First-principles data

Compound; Space group; Case; Method; Result
orthorhombic RbClO4; -; -; r2SCAN meta-GGA; "phonon cutoff frequency 1194 cm^-1; ω_LO,max at Γ 1194 cm^-1; mean phonon frequency 436 cm^-1; Debye temperature Θ_D based on the mean phonon frequency ⟨ω⟩ 836 K; largest frequency gap in the phonon band structure 314 cm^-1; zero-point energy 81.1 meV atom⁻¹"
La3MnFeS7; P63; at 600 K; r2SCAN meta-GGA; "κ_L along a 0.87 W/(m K); lattice thermal conductivity along the b axis 0.87 W/(m K); lattice thermal conductivity κ_l in the c direction 1.1 W/(m K)"
HoZn3; Pnma; -; r2SCAN meta-GGA; median phonon energy weighted by contribution to the resistivity at 77 K 10 meV
MgNiSiO4; Pnma; -; r²SCAN+U; "phonon cutoff frequency 1057 cm^-1; ω_LO,max at Γ 1057 cm^-1; mean phonon frequency 453 cm^-1; Debye temperature Θ_D based on the mean phonon frequency ⟨ω⟩ 869 K; largest frequency gap in the phonon band structure 185 cm^-1; zero-point energy 84.2 meV atom⁻¹"
Ca2VO3; Immm; -; r²SCAN+U; "Ca root mean square displacement (1D RMSD) at 298 K 0.066 Å; V root mean square displacement (1D RMSD) at 298 K 0.066 Å; O root mean square displacement (1D RMSD) at 298 K 0.073 Å"
CsAgBr2; Cmcm; -; r²SCAN+rVV10; formation energy from the elements -1.25 eV atom⁻¹
ZnMoN2; P63mc; free holes; HSE06 + spin-orbit coupling; "thermoelectric power (TEP) at 300 K with doping of 1e+18 per cubic centimetre 413 μV/K; thermoelectric power (TEP) at 300 K with doping of 1e+19 per cubic centimetre 220 μV/K; thermoelectric power (TEP) at 300 K with doping of 1e+20 per cubic centimetre 70 μV/K"
orthorhombic La2TiO5; -; free holes; HSE06 + spin-orbit coupling; "thermoelectric power (TEP) at 600 K with doping of 1e+18 per cubic centimetre 762 μV/K; thermoelectric power (TEP) at 600 K with doping of 1e+19 per cubic centimetre 564 μV/K; thermoelectric power (TEP) at 600 K with doping of 1e+20 per cubic centimetre 365 μV/K; thermoelectric power (TEP) at 600 K with doping of 1e+21 per cubic centimetre 166 μV/K"